We ran r2SCAN on the complex formed by titanium incorporated on the hafnium sublattice and strontium incorporated on the hafnium sublattice in ordered Hf₀.₅Zr₀.₅O₂ (Pc, no. 7) (polar orthorhombic phase, Hf and Zr in alternate (001) planes, charge -2, atom: Ti with 7 O at 1.79 to 2.57 Å, part of the defect) and found that its Bader charge of Ti (ground state) is 2.29 e.
We ran r2SCAN on HSE06 geometries on Sc on Hf's site next to W on Hf's site in monoclinic HfO2 (P21/c) (charge -1, spin 1, about C1 symmetry, nucleus: O with 2 Hf at 2.04 to 2.10 Å and 1 W at 2.06 Å, 2.06 Å from the atom with the most spin) (remark: in a test radical the isotropic part was over 25% off the all-electron value) and found that its isotropic ¹⁷O hyperfine coupling a is -2.41 MHz and its axial ¹⁷O hyperfine coupling b (A∥ = a + 2b) is -2.85 MHz.
We ran r2SCAN on an Sb atom dissolved interstitially in amorphous Ti₃₅Al₁₅N₅₀ (inserted into the largest voids, then relaxed, average over sites) (remark: a learned potential made the glass) and found that its Bader charge of Sb (at rest) is -1.04 e, its Bader volume of Sb (at rest) is 29.8 Å³, its magnetic moment of Sb (at rest) is 0 μB and its distance from Sb to its nearest atom (at rest) is 2.47 Å.
When a surface C atom (bonded to 3 H, and to N of the adsorbate; 0.5 Å above the adsorbate-free surface's top heavy atom) beside reacted NO (turned into CH3NO (with CH3 from the slab, on Si)) on CH₃-terminated amorphous SiO₂ (4.1 Si-CH₃ nm⁻²) (adsorbate coverage of 0.69 per nm²) is calculated with r2SCAN on r2SCAN+rVV10 geometries (remark: one small patch, and a learned potential made the glass; other products may be lower), the Bader charge of C (ground state) is 0.35 e and the Bader charge of C (with the core hole, counting its charge) is -0.77 e.
We ran HSE06 on the complex formed by germanium incorporated on the zirconium sublattice and gallium incorporated on the zirconium sublattice in monoclinic zirconium oxide (P2₁/c, no. 14) (charge-state-specific ground-state geometry) (remark: not checked against measurements) and found that its lowest principal value of the elastic dipole (positive if it expands the crystal) (charge -3, Fermi level at the valence band top) is 1.3 eV, its middle principal value of the elastic dipole (positive if it expands the crystal) (charge -3, Fermi level at the valence band top) is 5.3 eV and its highest principal value of the elastic dipole (positive if it expands the crystal) (charge -3, Fermi level at the valence band top) is 17.0 eV.
We ran CCSD(T)//ωB97X-D3(BJ) on the gas-phase dissociation SnMe3(OMe) → SnMe2(OMe) + CH3 (remark: not checked against measurements) and found that its bond dissociation energy at 0 K is 2.97 eV.
We ran BEEF-vdW on rescaled rev-vdW-DF2 geometries on one Hf-for-Si substitution 0.4 Å deep in ZrSi₂(021) with Si termination (b > a > c) (remark: the same calculation in rev-vdW-DF2 missed its lab check on pure metals) and found that its substitution energy (Hf taken from solid Hf, Si returned to solid Si) is 1.59 eV and its segregation energy (from the like site 5.3 Å deep, negative if this site is favored) is -0.63 eV.
When an H atom (of a hydroxyl; nearest O at 0.980 and 2.50 Å; its O has Zn at 2.00 Å (which has 4 O), Zn at 2.05 Å (4 O), Zn at 2.06 Å (4 O)) at interstitial H (charge -1; as a hydroxyl; nearest metals Zn at 2.3 Å, Zn at 2.4 Å, In at 2.4 Å, Zn at 2.5 Å and Ga at 3.3 Å) in In-Ga-Zn oxide (amorphous, 2:1:2 metal atomic ratio) is calculated with r2SCAN (remark: such values missed their lab check, which had only other elements; a learned potential made the glass; it may ionize in a larger cell; metals trap two of the electrons, and in HSE06 such forms are almost never as stable as charge +1), the quadrupole coupling C_Q of ²H is 0.264 MHz and the field-gradient asymmetry η is 0.02.
We ran r2SCAN+rVV10 on a neutral In atom on Si's site in H:Si(001)-2×1 (calculated in a cell of 2.36 square nanometers) and found that its change in the cell's outward dipole (with In in the top atomic layer, from the slab with In in the ninth atomic layer) is -0.26 e Å, its change in the cell's outward dipole (with In in the second atomic layer, from the slab with In in the ninth atomic layer) is -0.20 e Å, its change in the cell's outward dipole (with In in the third atomic layer (between the dimer rows), from the slab with In in the ninth atomic layer) is -0.19 e Å, its change in the cell's outward dipole (with In in the third atomic layer (under a dimer row), from the slab with In in the ninth atomic layer) is -0.24 e Å, its change in the cell's outward dipole (with In in the fourth atomic layer (between the dimer rows), from the slab with In in the ninth atomic layer) is -0.07 e Å and its change in the cell's outward dipole (with In in the fourth atomic layer (under a dimer row), from the slab with In in the ninth atomic layer) is -0.16 e Å.
We ran r2SCAN+rVV10 on polar orthorhombic HfO₂ (space group Pca2_1) with 6.25% of the cations replaced by Sc and 3.12% by Mo (cell and ions relaxed to zero stress, single Hf₂₉Sc₂MoO₆₄ SQS cell) and found that its mean static permittivity (at fixed strain) is 22.1, its static permittivity along the long axis a (at fixed strain) is 19.4, its static permittivity along b (at fixed strain) is 24.0 and its static permittivity along the polar axis c (at fixed strain) is 23.1.
We ran r2SCAN on the complex formed by a zinc-site vacancy and aluminum incorporated on the zinc sublattice in zinc-blende ZnS (F4̄3m, no. 216) (charge -1, Cs symmetry, local vibrational mode: the 3rd highest of 5 found about its light atoms) (remark: the defect has a further local mode, which wasn't calculated) and found that its share of the mode's kinetic energy (on the defect's Al) is 0.56, its share of the mode's kinetic energy (on an S 2.30 Å from the defect's Al) is 0.24, its share of the mode's kinetic energy (on an S 2.29 Å from the defect's Al, the higher in share of 2 such) is 0.09, its share of the mode's kinetic energy (on an S 2.29 Å from the defect's Al, the lower in share of 2 such) is 0.06 and its angle of the motion from a ⟨111⟩ direction (for the defect's Al) is 22 degrees.
We ran transition-state theory on HSE06-D3(BJ)//r2SCAN+rVV10 on the ligand transfer F* + GaCl3 → Cl* + GaFCl2, which hands Cl to a top In atom (originally bonded to 3 O and 3 F) on fluorinated bixbyite In2O3(111), with 3.4 F per nm² (1.78 nm² cell) (remark: r2SCAN+rVV10 missed its lab check on barriers; a higher saddle may lie on the way; the products lie above the transition state; the reagent may bind far more strongly at the surface's O) and found that its log10 of the rate constant of crossing the barrier in s⁻¹ (from the adsorbed state, 150 °C) is -2.6, its log10 of the rate constant of crossing the barrier in s⁻¹ (from the adsorbed state, 250 °C) is 0.2 and its log10 of the rate constant of crossing the barrier in s⁻¹ (from the adsorbed state, 350 °C) is 2.1.
We ran r2SCAN on HSE06 geometries on C on O's site next to Ge on Ga's site in β-Ga2O3 (C2/m) (charge 0, spin 1/2, on the Ga site with 4 O at a mean 1.84 Å and the O site with 3 Ga at a mean 1.87 Å, about C1 symmetry, nucleus: Ga with 3 O at 1.85 to 1.90 Å and 1 C at 1.89 Å, 1.89 Å from the atom with the most spin) and found that its quadrupole coupling eQVzz/h of ⁶⁹Ga is -37.4 MHz and its net spin on the atom (in its Voronoi cell) is 0.006 electrons.
We ran PBEsol on r2SCAN geometries on Ir migration by the vacancy mechanism in NiAl (Pm-3m) (starting from Ir on Al's site and a vacancy of Al, whose lowest pair has Ir moved to Ni's site) (remark: not checked against measurements; a lower, disordered structure isn't counted) and found that its solute-vacancy binding energy (positive if they attract) is 0.35 eV.
We ran transition-state theory on RPBE with PBEsol's prefactor on a single Ni adatom on Pd(100) (remark: the same calculation in r2SCAN+rVV10 missed its lab check on barriers; the slab's magnetism may be an artefact; the prefactor is assumed, and may be tenfold off) and found that its rate per path of exchange with a surface atom (25 °C) is 1500 s⁻¹, its rate per path of exchange with a surface atom (100 °C) is 120000 s⁻¹, its rate per path of exchange with a surface atom (250 °C) is 1.7e+07 s⁻¹ and its rate per path of exchange with a surface atom (400 °C) is 2.6e+08 s⁻¹.
We ran ωB97X-D3(BJ) on gaseous Zr(NCO)(NMe2)3 (name: tris(dimethylamido)(isocyanato)zirconium) and found that its shortest Zr-N distance (center to ligand) is 2.020 Å, its longest Zr-N distance (center to ligand) is 2.112 Å, its smallest N-Zr-N angle is 109 degrees and its largest N-Zr-N angle is 110 degrees.
We ran r2SCAN+rVV10 on rev-vdW-DF2 geometries on an ordered monolayer of the alkene C12H7F17 (Ge-H* + R-CH=CH2 → Ge-CH2CH2R*, R = 1H,1H,2H,2H-perfluorodecyl) on Ge(111), with one H on each top Ge atom (remark: not checked against measurements; a small difference, which magnifies errors) and found that its reaction energy per added molecule (on going from 2.41 to 2.89 per nm², negative if favourable) is -3.1 eV and its reaction energy per added molecule (on going from 2.89 to 3.61 per nm², negative if favourable) is -2.2 eV.
When the complex formed by the hydrogen interstitial and magnesium incorporated on the titanium sublattice in rutile titanium(IV) oxide (charge -1, C1 symmetry, local vibrational mode: the highest of 2, mainly a stretch of O-H) is calculated with r2SCAN (remark: the perfect host has unstable modes in r2SCAN), the harmonic wavenumber is 3553 cm-1, the harmonic wavenumber (D in place of the defect's H) is 2584 cm-1 and the harmonic wavenumber (¹⁸O in place of ¹⁶O at an O 0.97 Å from the defect's H) is 3542 cm-1.
When polar orthorhombic (Pca21) HfO2 with Y on 6.25% of the cation sites and V on 6.25% of the cation sites (stress-free, one quasi-random Hf28Y2V2O64 cell, single domain, axis 1 the long one and 3 along the polarization as counted from fluorite) is calculated with r2SCAN (remark: not checked against measurements; functionals disagree widely), the piezoelectric constant e33 is -1.93 C/m².
We ran harmonic transition-state theory on RPBE//rev-vdW-DF2 on the reaction Ir(C2H4)2(Cp)* → Ir(C2H4)(Cp)* + C2H4* on Ir(111) precovered with 3.7 NH per nm² (1.61 nm² of surface per periodic cell) (remark: the layer has a lower arrangement that the search missed; the search may have missed a lower arrangement of the layer; a lower path, on which other bonds change too, may exist; DFT didn't follow the whole path; may be too fast, as any rise to the separated fragments isn't counted) and found that its log10 of the forward rate constant in s⁻¹ (200 °C) is -12.5, its log10 of the forward rate constant in s⁻¹ (300 °C) is -8.2, its log10 of the forward rate constant in s⁻¹ (400 °C) is -5.2 and its log10 of the reaction probability per collision from the gas (300 °C, if the layer doesn't block it) is -27.2.
We ran r2SCAN+rVV10 on one NH3 molecule in amorphous SiO_x network with stoichiometry x = 1.5 (represented by Si₄₄O₆₆) (solute at rest in its lowest-energy site in one amorphous cell, centred 2.34 Å from the nearest atom of the solute-free host, minimum solute–host separation r(N–Si) = 2.04 Å) (remark: the glass is a bond-switching model) and found that its harmonic wavenumber of the guest with the glass held still (7th highest mode) is 770 cm-1, its harmonic wavenumber of the guest with the glass held still (8th highest mode) is 730 cm-1, its harmonic wavenumber of the guest with the glass held still (9th highest mode) is 380 cm-1, its harmonic wavenumber of the guest with the glass held still (10th highest mode) is 280 cm-1, its harmonic wavenumber of the guest with the glass held still (11th highest mode) is 210 cm-1 and its harmonic wavenumber of the guest with the glass held still (12th highest mode) is 180 cm-1.
We ran rev-vdW-DF2 on the reaction Co(Cp)* + H* → Co* + CpH* on Co/Si-terminated CoSi2(110) (remark: this method missed its lab check; the saddle is only one stage's, and another may be higher; DFT didn't follow the whole path) and found that its activation barrier from the separately adsorbed reactants is 0.93 eV.
When iridium incorporated on the ruthenium sublattice in RuTi (Pm3̄m, no. 221) is calculated with optB86b-vdW on r2SCAN geometries (remark: not checked against measurements), the solution energy (against bulk Ir and bulk Ru) is -0.41 eV.
When an O atom (neighbours Ga at 1.95 Å (which has 5 O), Zn at 2.11 Å (3 O), In at 2.34 Å (5 O), In at 2.36 Å (6 O), In at 2.46 Å (5 O); 2.1 Å from the defect) at an O vacancy (charge 0; the missing O was bonded to 2 In and 1 Zn; nearest metals Zn at 1.3 Å, In at 2.1 Å, In at 2.2 Å, Ga at 2.9 Å and Ga at 3.0 Å) in In-Ga-Zn oxide (amorphous, 2:1:3 metal atomic ratio) is calculated with r2SCAN (remark: not checked against measurements; a learned potential made the glass; with the core hole its sign may differ), the initial-state O 1s binding-energy shift (relative to its element's mean in the defect-free film) is 0.45 eV and the initial-state O 1s binding-energy shift (relative to the same atom without the defect) is 0.55 eV.
We ran HSE06 ΔSCF on r2SCAN+rVV10 geometries on an O atom (in CHO2; bonded to C, and to Y of the surface) of reacted HCOOH (split into CHO2 (on Y) and H (on O)) on bare bixbyite Y2O3(111) (coverage 0.52 per nm²) (remark: not checked against measurements; other products may be lower; less sure, as electrons probably drifted into a level that the hole pulls down) and found that its core-level O 1s binding-energy shift (relative to O bonded to C in gaseous HCOOH) is -1.77 eV.
When manganese incorporated on the boron sublattice in TaB₂ (tantalum diboride) (P6/mmm, no. 191) is calculated with RPBE on r2SCAN geometries (remark: not checked against measurements), the solution energy (against bulk Mn and bulk B) is 1.18 eV.
We ran DD-RSH-CAM on interstitial Ti in Si2CN4 (Aea2) (remark: a lower state may be missing; a further charge may be stable; this method missed its lab check) and found that its highest stable charge is 3 e.
When the reaction Co(tmeda)(C2H4)Cl* → Co(tmeda)Cl* + C2H4* on Co(0001) (tmeda: tetramethylethylenediamine) is calculated with harmonic transition-state theory on rev-vdW-DF2 (remark: this method missed its lab check on barriers; a bond is so stretched that an adsorbate may be little more than its pieces; only an estimate, as no saddle converged), the log10 of the forward rate constant in s⁻¹ (200 °C) is 10.8, the log10 of the forward rate constant in s⁻¹ (300 °C) is 11.1 and the log10 of the forward rate constant in s⁻¹ (400 °C) is 11.3.
We ran PBE0-D3(BJ)//ωB97X-D3(BJ) on the gas-phase dissociation WOCl4(thf) → WCl4(thf) + O (thf: tetrahydrofuran) (remark: not checked against measurements) and found that its bond dissociation energy at 0 K is 5.78 eV.
When the removal of one surface atom as SiI(g) on Si(110), H-capped at every top Si atom, with I in place of 2.4 H per nm² (simulation cell with a 1.25 nm² cross-section parallel to the surface) is calculated with rev-vdW-DF2//r2SCAN+rVV10 (remark: not checked against measurements; an upper bound), the removal energy (at the easiest site found, with any ligands taken from the surface) is 5.25 eV.
When an O atom (bonded to 3 In and 1 Ga; 2.26 Å from the defect) at interstitial H (charge -1; as a hydroxyl; nearest metals In at 2.4 Å, Ga at 2.6 Å, In at 2.6 Å, In at 2.7 Å and In at 2.8 Å) in amorphous In-Ga oxide (In:Ga = 3:1) is calculated with HSE06 on r2SCAN geometries (remark: such values missed their lab check; a learned potential made the glass; it may ionize in a larger cell; metals trap two of the electrons, and in HSE06 such forms are almost never as stable as charge +1), the quadrupole coupling C_Q of ¹⁷O is -1.47 MHz.
We ran PBEsol ΔSCF on r2SCAN+rVV10 geometries on a surface Ga atom (bonded to 3 O, and to O of the adsorbate; 0.9 Å below the adsorbate-free surface's top heavy atom) beside the adsorbed product of the step O-H* + O-AlMe(OiPr)* → (O)2Al(OiPr)* + CH4 (earlier: AlMe2(OiPr) monomer binds at O-H and loses Me as CH4) on a-InGaZnO₄ (6.9 OH/nm²) (adsorbate coverage of 0.86 per nm²) (remark: its lab check passed, but had no case like this; one small patch, and a learned potential made the glass; the surface is metastable, as it has a lower form; its calibration, in a metal, may not carry over; the product may have lower forms) and found that its core-level Ga 2p3/2 binding energy (from the vacuum level of the adsorbate-free surface, calibrated to one measured line) is 1122.52 eV.